Simulation summary

Compound  Functional  Remark  log10 of the forward rate coefficient in s⁻¹ at 200 °C  log10 of the forward rate coefficient in s⁻¹ at 300 °C  log10 of the forward rate coefficient in s⁻¹ at 400 °C  log₁₀(k_−1/s⁻¹), reverse step, per site with θ = 1 for each reacting adsorbate, T = 300 °C
the reaction CHCCHCCHCO* → CHCCHCCH* + CO* on Ru(0001)  harmonic transition-state theory on rev-vdW-DF2  this method missed its lab check on barriers  3.5  5.3  6.5  1.4